Calculated properties

Q: What does r²SCAN give for K2LiVO4 (C2/m)?
A: The high-frequency dielectric constant ε_∞ (r2SCAN) is 2.78.

Q: What does r²SCAN give for orthorhombic MgGeN2 (Pna21)?
A: The high-frequency dielectric constant ε_∞ (r2SCAN) is 4.63.

Task: estimate the r²SCAN result for chalcopyrite AgGaS2 (I-42d).
Answer: high-frequency dielectric constant ε_∞ (r2SCAN) 6.26
Experimentally, it has an electronic permittivity of 5.7 (chalcopyrite).

Q: What does r²SCAN give for Lu2O2(O2) (C2/m)?
A: The high-frequency dielectric constant ε_∞ (r2SCAN) is 3.97.

Q: What does r²SCAN give for monoclinic double perovskite Sr2YNbO6?
A: The high-frequency dielectric constant ε_∞ (r2SCAN) is 4.23.

Task: estimate the r²SCAN result for Sb2AsS2 (C2/m).
Answer: high-frequency dielectric constant ε_∞ (r2SCAN) 14.55

Task: estimate the r²SCAN result for ZnInAsTe (I2_12_12_1).
Answer: high-frequency dielectric constant ε_∞ (r2SCAN) 10.29

Q: What does r²SCAN give for AgMgGaSe3 (Cm)?
A: The high-frequency dielectric constant ε_∞ (r2SCAN) is 6.31.

Q: What does r²SCAN give for Zn2InSbO6 (R3)?
A: The high-frequency dielectric constant ε_∞ (r2SCAN) is 4.30.

Q: What does r²SCAN give for dolomite CaMg(CO3)2 (R-3)?
A: The high-frequency dielectric constant ε_∞ (r2SCAN) is 2.67.

Task: estimate the r²SCAN result for zinc-blende CdSe.
Answer: high-frequency dielectric constant ε_∞ (r2SCAN) 6.53
Experimentally, CdSe (P63mc) has an electronic permittivity of 6.2.

Task: estimate the r²SCAN result for Cu2Al2TeSe3 (C2).
Answer: high-frequency dielectric constant ε_∞ (r2SCAN) 7.42